DFT results

According to RPBE, a single Cu adatom at a close-packed Cu(100) step with Ge occupying half of the edge sites in alternation (remark: the same calculation in r2SCAN+rVV10 missed its lab check on barriers; the added element's arrangement is assumed) has a terrace migration energy for hopping, upper terrace of 0.515 eV, a migration barrier along the step bottom, by hopping of 0.322 eV, a downhill hopping barrier across the step, from the upper edge of 0.570 eV, an Ehrlich-Schwoebel (ES) barrier, hopping mechanism, as descent saddle minus terrace saddle of 0.123 eV, an activation energy for step descent via the exchange mechanism, starting at the upper edge of 0.287 eV and an ES barrier for descent by exchange, E_saddle(step) − E_saddle(terrace) of -0.161 eV.

According to RPBE, a single Ir adatom at a B-type step on Ir(111) with Ti in every other edge site (remark: the same calculation in r2SCAN+rVV10 missed its lab check on barriers; the adatom is metastable, as it's lower once it enters or rearranges the surface; the added element's arrangement is assumed) has a terrace migration energy for hopping, upper terrace of 0.403 eV, a migration barrier along the step bottom, by hopping of 0.796 eV, a downhill hopping barrier across the step, from the upper edge of 0.579 eV, an Ehrlich-Schwoebel (ES) barrier, hopping mechanism, as descent saddle minus terrace saddle of -0.353 eV, an activation energy for step descent via the exchange mechanism, starting at the upper edge of 0.190 eV and an ES barrier for descent by exchange, E_saddle(step) − E_saddle(terrace) of -0.742 eV.